[harmonic transition-state theory on optB88-vdW//rev-vdW-DF2] Mo((CH3)3CN)2Cl2* → Mo((CH3)3CN)Cl2* + (CH3)3CN* on Mo(110) with 14.3 Zn nm⁻² preadsorbed, 1.75 nm² surface supercell (remark: the same calculation in rev-vdW-DF2 missed its lab check on clean surfaces' barriers; the barrier may be far too high, as the top wasn't joined to the reactant; no saddle, as the path falls straight to the products; may be too fast, as any rise to the separated fragments isn't counted): base-10 logarithm of the reactive sticking coefficient at 300 °C = -2.8
[harmonic transition-state theory on rev-vdW-DF2] reaction Ru(CH2CHCH2)2(cod)* → Ru(CH2CHCH2)(CH2CHCH)(cod)* + H* on Ru(0001) precovered with 7.5 O per nm², 1.59 nm² cell, cod: 1,5-cyclooctadiene (remark: this method missed its lab check on clean surfaces' barriers; any barrier to entering the layer is left out; may be too fast, as any rise to the separated fragments isn't counted): log10 of the reactive sticking coefficient at 300 °C, neglecting site blocking by the layer = 0.0
[harmonic transition-state theory on rev-vdW-DF2] the reaction Ir(cod)(Cp)* → Ir(cyclo[CCHCHCHCH])(cod)* + H* on Ir(211) precovered with 7.7 O per nm², 1.82 nm² cell, cod: 1,5-cyclooctadiene (remark: this method missed its lab check on clean surfaces' barriers; the barrier may be too low, as DFT didn't follow the whole path; any barrier to entering the layer is left out; may be too fast, as any rise to the separated fragments isn't counted): log10 of the reactive sticking coefficient at 300 °C, neglecting site blocking by the layer = 0.0
[harmonic transition-state theory on optB88-vdW//rev-vdW-DF2] the reaction HCOOH* → HCOO* + H* on Rh(211) precovered with 5.6 Cl per nm², 1.07 nm² cell (remark: the same calculation in rev-vdW-DF2 missed its lab check on clean surfaces' barriers; any barrier to entering the layer is left out): log10 of the reactive sticking coefficient at 300 °C, neglecting site blocking by the layer = -2.3